Simulation summary

Calculations on an In atom (bonded to 5 O; 2.87 Å from the defect) at an O vacancy (charge +2; the missing O was bonded to 1 In, 1 Ga and 1 Zn; nearest metals Ga at 1.7 Å, Zn at 2.4 Å, In at 2.9 Å, Zn at 3.1 Å and In at 3.6 Å) in InGaZnO$_{4}$ (amorphous, quench rate = 270 K/ps) with HSE06 on r²SCAN geometries (remark: such values missed their lab check, which had only other elements; a learned potential made the glass; the structure isn't a minimum in HSE06) yield a ¹¹⁵In NMR quadrupolar coupling parameter C_Q of 323 MHz.